Calculated properties

formula; symmetry; theory; result
Ge5C; Fmmm; optB88-vdW; density of states within about 0.4 eV of the Fermi energy 0.167 states/eV per atom
Cu2TlAlSe4; Aem2; r2SCAN; "density of states within about 0.4 eV of the Fermi energy 0.159 states/eV per atom; configurational energy (I-42m ordering taken as zero) 31.07 meV per atom"
ZrNbAl6; Amm2; r2SCAN; density of states within about 0.4 eV of the Fermi energy 0.483 states/eV per atom
ZrNb3Se8; R-3m; vdW-DF-C09; density of states within about 0.4 eV of the Fermi energy 0.544 states/eV per atom